{"formula": "ThIr5", "sg": "P6/mmm", "xc": "DFT-r2SCAN", "net magnetic moment [μB per atom]": 0.0}
{"formula": "LiPdRuF6", "sg": "P312", "xc": "r2SCAN+rVV10", "net magnetic moment [μB per atom]": 0.0}
{"formula": "sodium diselenide", "sg": "P6_3/mmc", "xc": "DFT-HSE06", "net magnetic moment [μB per atom]": 0.0}
{"formula": "Sc5Rh6Si6", "sg": "Im-3m", "xc": "DFT-r2SCAN", "net magnetic moment [μB per atom]": 0.0}
{"formula": "Li2MnF4", "sg": "Aea2", "xc": "r2SCAN+U", "net magnetic moment [μB per atom]": 0.0}
{"formula": "LiAg3SeS", "sg": "P-6m2", "xc": "DFT-r2SCAN", "net magnetic moment [μB per atom]": 0.0}
{"formula": "bismuth triborate", "sg": "R3", "xc": "DFT-r2SCAN", "net magnetic moment [μB per atom]": 0.0}
{"formula": "CsTlBe2V2O8", "sg": "P-3m1", "xc": "r2SCAN+rVV10", "net magnetic moment [μB per atom]": 0.0}
{"formula": "Na2AgBiO4", "sg": "P2_1/m", "xc": "DFT-r2SCAN", "net magnetic moment [μB per atom]": 0.0}
{"formula": "Sc2MnCo3", "sg": "R-3m", "xc": "DFT-PBE", "net magnetic moment [μB per atom]": 0.5}
{"formula": "Ag2PdCl6", "sg": "P-31m", "xc": "DFT-r2SCAN", "net magnetic moment [μB per atom]": 0.0}
{"formula": "LiMn2TeO6", "sg": "Pc", "xc": "DFT-r2SCAN", "net magnetic moment [μB per atom]": 0.0}
{"formula": "PbF4", "sg": "I41/a", "xc": "DFT-r2SCAN", "net magnetic moment [μB per atom]": 0.0}
{"formula": "La2Pt", "sg": "P2_1/c", "xc": "DFT-r2SCAN", "net magnetic moment [μB per atom]": 0.0}
{"formula": "SbSI3Cl6", "sg": "R-3m", "xc": "r2SCAN+D4", "net magnetic moment [μB per atom]": 0.0}
{"formula": "FePS", "sg": "P21/c", "xc": "r2SCAN+rVV10", "net magnetic moment [μB per atom]": 0.0}